Formula	Space group	Case	Theory	Result	experiment
Si2SnGe	P31m	(0001) in-plane biaxial strain of -1%	GFN1-xTB (tight binding)	volume 24 Å3/atom	-
Ba2Fe2OS2F2	I4/mmm	uniaxially strained by -3.6% along [001], zero transverse strain	PBEsol	max. atomic spin moment m_s 3.218 Bohr magnetons; energy relative to the unstrained structure 7.867 meV/atom; applied uniaxial stress (σ > 0 for tension) -3.941 GPa	-
InAl2P3	P3m1	-	HSE06	computed minimum direct energy gap 2.790 eV	-
NbAl5	R-3c	-	r2SCAN+rVV10	computed band-gap energy 0.0 eV	-
BN	P6_3/mmc	relaxed from the NiAs structure type	rev-vdW-DF2	energy per atom referenced to the P63/mmc structure 1763 meV/atom	-
Zn2InAl3O8	Cm	-	PBE	shortest O nearest-neighbour distance 1.827 angstrom; maximum distance from O to its first-shell neighbors 2.232 angstrom	-
CuNiSeTe	R3m	-	PBEsol	density of electronic states g(E) within roughly 0.2 eV on either side of the Fermi level 0.611 states/eV per atom; average band velocity magnitude at E_F 5.524 10⁵ m/s	-
Mo2CrB2	P4/mbm	-	PBE	ΔH_f -0.5 eV per atom	-
Sc3Ni13B2	P6/mmm	-	PBE	magnetic moment per atom 0.1 Bohr magnetons per atom	-
Ba2OTe	R-3m	-	HSE06@PBE	computed band-gap energy 1.8 eV	Ba2OTe (P4/nmm): optical gap 3.0 eV (approximate value)
VNbO4	P2_1/c	alternating spin-up and spin-down (001) planes	PBE	computed band-gap energy 0.0 eV	-
spinel MgGa2O4	-	(001) in-plane biaxial strain of -3%	mBJ	electron effective mass m* 0.39 mₑ	-